crystal; space group; case; functional; result
LaCu2Bi2S2O4; I4/mmm; neutral S vacancy, 33-atom cell; HSE06+D3(BJ); average DOS within approximately ±0.4 eV of the Fermi level 0.150 states/eV per atom
Fe5CoRh2; I4/mmm; -; WC; total magnetic moment per atom 2.21 μ_B/atom